Computed values

At the PBEsol level, neutral Rh_i in La2Rh4InSn3 in P-4m2 (30 atoms per supercell) shows a density of states within about 0.4 eV of the Fermi level of 0.602 states/eV per atom.
At the HSE06+D3(BJ) level, InSb2Se3 in P-3m1 shows a calculated gap between filled and empty levels of 0.000 eV.